[r2SCANh] orthorhombic Zn2SiS4 in Pmc2_1, #26: calculated E_gap = 4.24 eV
[r2SCAN] hexagonal Mo3Tl3Te4 in P6_3/m, #176, spin-unpolarized: calculated E_gap = 0.00 eV
[r2SCAN+rVV10] Ba4Sb2B2Se9 in P2/m: magnetization M = 0.00 Bohr magnetons per atom
[r2SCAN] monoclinic ZnGd2GeO6 in P2_1/c, #14: volumetric mass density = 8.03 g/cm3, decomposition energy ΔEd (compound minus competing phases) = 18 meV per atom, atomization energy per atom = 5.83 eV atom⁻¹
[r2SCAN] tetragonal ZnTl2F4 in I4/mmm, #139: volumetric mass density = 7.79 g/cm3, decomposition energy ΔEd (compound minus competing phases) = -2 meV per atom, atomization energy per atom = 3.53 eV atom⁻¹
[HSE06] trigonal Hf2ON2 in P-3m1, #164: calculated E_gap = 2.84 eV
[r2SCAN] hexagonal Bi3Sm5 in P6_3/mcm, #193: formation energy = -0.93 eV atom⁻¹
[HSE06] monoclinic LiKO in C2/c, #15: calculated E_gap = 3.60 eV
[r2SCAN+U] NiFe5O8 in Cm: formation energy = -1.56 eV atom⁻¹
[r2SCAN] hexagonal OsCo2HfB2 in P6/mmm, #191: volumetric mass density = 12.86 g/cm3, decomposition energy ΔEd (compound minus competing phases) = 67 meV per atom, atomization energy per atom = 6.52 eV atom⁻¹, Fermi-level density of states = 0.44 per eV per atom
[r2SCAN] GdAu2Cd in Fm-3m: magnetization M = 1.84 Bohr magnetons per atom
[r2SCAN] cubic InMn3C in Pm-3m, #221 (remark: the magnetic order is undecided): largest atomic magnetic moment = 3.19 Bohr magnetons, magnetisation μ0M = 0.00 T, magnitude of the spin polarisation P at the Fermi energy = 0.0 %, FM stabilisation energy against the most favourable competing order = -1 meV per magnetic atom